{"formula": "Hf(CpH)Cp adsorbed on Hf/N-terminated HfN(100)", "xc": "rev-vdW-DF2", "closest Hf(ads)–N(surf) contact [Å]": 2.23, "nearest-neighbor distance from adsorbate Hf to surface Hf [Å]": 3.22, "closest C(ads)–Hf(surf) contact [Å]": 2.39, "closest H(ads)–Hf(surf) contact [Å]": 2.24, "d_max(Hf-C) within the adsorbate [Å]": 2.59, "max. C-C bond length (adsorbate) [Å]": 1.54}